Computed values

RhB₂ (space group #59) was studied in HSE, where its electronic DOS in a window of about ±0.2 eV centered on the Fermi energy equals 0.337 states/eV per atom.
Within r²SCAN, Hf₂CdC (space group #160) is found to have an electronic DOS in a window of about ±0.2 eV centered on the Fermi energy of 0.505 states/eV per atom and an average Fermi velocity of 4.038 10⁵ m/s.
Y2C (space group Cmcm) was studied in r²SCAN+SOC, where its electronic DOS in a window of about ±0.2 eV centered on the Fermi energy equals 0.734 states/eV per atom and its total-energy difference E − E_R3̄m equals 87.42 meV/atom.
CuAl (space group #191) was studied in optB86b-vdW, where its electronic DOS in a window of about ±0.2 eV centered on the Fermi energy equals 0.291 states/eV per atom.
Within GGA-PBEsol, TiMo2 (space group Fmmm) is found to have an electronic DOS in a window of about ±0.2 eV centered on the Fermi energy of 1.023 states/eV per atom, an average Fermi velocity of 4.684 10⁵ m/s, a shear modulus (VRH average) of 82.56 GPa, a Hill Young's modulus E_H of 219.4 GPa, an isotropic Poisson ratio (VRH) of 0.329 and a longitudinal sound velocity v_l (polycrystalline) of 6.126 km s⁻¹.
FeSi-type manganese silicide ((001) in-plane biaxial strain of +1.5%) was studied in optB86b-vdW, where its electronic DOS in a window of about ±0.2 eV centered on the Fermi energy equals 0.702 states/eV per atom, its spin polarization ratio near the Fermi energy equals -47.52 % and its highest spin moment of any atom equals 1.047 μ_B. Experiment gives unstrained MnSi (B20, P213) an ordered moment of 0.4 μB (for Mn, approximate, low-temperature helical phase).
Ti₄GaSnN₂ (space group #187) (using the Zr₄GaSnN₂ cell parameters) was studied in rev-vdW-DF2, where its electronic DOS in a window of about ±0.2 eV centered on the Fermi energy equals 0.710 states/eV per atom.
Within SCAN, Hg₄LaCd (space group #123) is found to have an electronic DOS in a window of about ±0.2 eV centered on the Fermi energy of 0.579 states/eV per atom.